Calculated properties

surface step CH$_2$C* + O* → CHC* + OH* on the (321) face of molybdenum
functional: RPBE//rev-vdW-DF2
activation barrier from reactants adsorbed at infinite separation: 1.35 eV

surface step Ru(C₂H₅)F₄* + H* → RuF₄* + C₂H₆* on the (0001) face of ruthenium
functional: optB88-vdW//rev-vdW-DF2
remark: the same calculation in rev-vdW-DF2 missed its lab check; only an estimate, as no saddle converged
activation barrier from reactants adsorbed at infinite separation: 0.92 eV